formula & symmetry & functional & inverse range of the screening [Å⁻¹] \\
\hline
BaPbSi2O6 & P21 & a fit to the RPA's screening (on r2SCAN's bands) & 1.33 \\
La3GaO6 & Cmc21 & a fit to the RPA's screening (on r2SCAN's bands) & 1.39 \\